When Ir(C2H4)(acac) adsorbed on Ir(211) (acac: acetylacetonate) is calculated with rev-vdW-DF2, the net charge of the adsorbed species by Bader analysis is -0.39 e, the work function change upon adsorption at one adsorbate per 1.82 nm² is -0.70 eV and the highest-frequency harmonic mode of the adsorbate is 3047 cm⁻¹.
When CH3CC adsorbed at the Ni-terminated (100) face of δ-Ni2Si, with axes b < a < c is calculated with rev-vdW-DF2, the net charge of the adsorbed species by Bader analysis is -0.45 e, the work function change upon adsorption at one adsorbate per 1.05 nm² is -0.36 eV and the highest-frequency harmonic mode of the adsorbate is 3007 cm⁻¹.
We ran rev-vdW-DF2 on Mo(N(CH3)2)3 adsorbed on Si-terminated tetragonal MoSi2(112) precovered with 14.5 Si per nm² (1.65 nm² cell) (remark: the surface itself rearranges; an adsorbed state may be short-lived; the search may have missed a lower arrangement of the layer) and found that its net charge of the adsorbed species by Bader analysis is -0.76 e, its adsorbate-induced work function change is -1.18 eV and its highest-frequency harmonic mode of the adsorbate is 3092 cm⁻¹.
When MeNH2 adsorbed on bare Cu(111) (not dissociated, surface concentration 1.14E14 cm-2) is calculated with r2SCAN+rVV10, the net charge of the adsorbed species by Bader partitioning is 0.09 e and the work function shift upon adsorption is -1.10 eV.
We ran rev-vdW-DF2 on CH3C(CH)CH3(ads) on CoAl(110) with Al/Co termination and found that its net charge of the adsorbed species by Bader analysis is -0.79 e, its work function change upon adsorption at one adsorbate per 0.91 nm² is -0.57 eV and its highest-frequency harmonic mode of the adsorbate is 2998 cm⁻¹.
We ran r2SCAN+rVV10 on tBuOH adsorbed on a free monolayer of MoS2 (not dissociated, surface concentration 0.72E14 cm-2) and found that its net charge of the adsorbed species by Bader partitioning is 0.00 e and its change in vacuum level on adsorption is -0.35 eV.
When SiH2(NHtBu)2 adsorbed on Si(100)-(2×1), with one OH and one H on each dimer, and every OH on the same side of the row (not dissociated, surface concentration 0.42E14 cm-2) is calculated with r2SCAN+rVV10, the net charge of the adsorbed species by Bader partitioning is 0.11 e and the change in vacuum level on adsorption is -0.36 eV.
We ran rev-vdW-DF2 on the CH3C(CH2)(CH3)N adsorbate on an ε-TaN(10-11) slab with N termination and found that its net charge of the adsorbed species by Bader analysis is -1.46 e, its work function change upon adsorption at one adsorbate per 1.12 nm² is -0.10 eV and its highest-frequency harmonic mode of the adsorbate is 3029 cm⁻¹.
We ran rev-vdW-DF2 on CFO on Co(0001) and found that its net charge of the adsorbed species by Bader analysis is -0.54 e, its work function change upon adsorption at one adsorbate per 0.85 nm² is 0.33 eV and its highest-frequency harmonic mode of the adsorbate is 1425 cm⁻¹.
We ran rev-vdW-DF2 on Al(CH3)3 on Al/Ni-terminated NiAl(110) with 7.5 preadsorbed CH3 per nm² (simulation cell of 0.94 nm² in the surface plane) and found that its net charge of the adsorbed species by Bader analysis is -0.02 e, its adsorbate-induced work function change is 0.37 eV and its highest-frequency harmonic mode of the adsorbate is 2991 cm⁻¹.
When the BF3/NiSi(010) adsorption system, bare substrate, Pnma axes with b < a and b < c (not dissociated, surface concentration 0.89E14 cm-2) is calculated with r2SCAN+rVV10 (remark: the thin slab distorts; the surface is metastable, as it has a lower form; at best metastable, as a reacted form is lower in r2SCAN+rVV10), the net charge of the adsorbed species by Bader partitioning is -0.07 e and the work function shift upon adsorption is -0.06 eV.
We ran r2SCAN+rVV10 on HfBr4 on an a-SiO2 surface with an OH density of 4.1 nm⁻² (not dissociated, surface concentration 0.69E14 cm-2) (remark: distant slab atoms move, so it may depend on the cell's size; one small patch, and a learned potential made the glass; the surface is metastable, as it has a lower form) and found that its net charge of the adsorbed species by Bader partitioning is -0.01 e and its change in vacuum level on adsorption is 0.60 eV.
We ran rev-vdW-DF2 on CCH2CHC on Rh(211) and found that its net charge of the adsorbed species by Bader analysis is -0.52 e, its work function change upon adsorption at one adsorbate per 1.07 nm² is -0.44 eV and its highest-frequency harmonic mode of the adsorbate is 2987 cm⁻¹.
We ran r2SCAN+rVV10 on SiF2 adsorbed on the clean W(110) surface (not dissociated, surface concentration 0.88E14 cm-2) and found that its net charge of the adsorbed species by Bader partitioning is -0.44 e and its work function shift upon adsorption is 0.37 eV.
We ran r2SCAN+rVV10 on tBuNH2 adsorbed on β-Si3N4(0001) with 6.0 NH2 and 6.0 NH per nm² (not dissociated, surface concentration 0.67E14 cm-2) and found that its net charge of the adsorbed species by Bader partitioning is -0.01 e and its change in vacuum level on adsorption is 0.14 eV.
When RuCl2(CO) on I-precovered Ru(0001) (4.9 I/nm²) (simulation cell of 1.02 nm² in the surface plane) is calculated with rev-vdW-DF2, the net charge of the adsorbed species by Bader analysis is -0.60 e, the adsorbate-induced work function change is 0.55 eV and the highest-frequency harmonic mode of the adsorbate is 1952 cm⁻¹.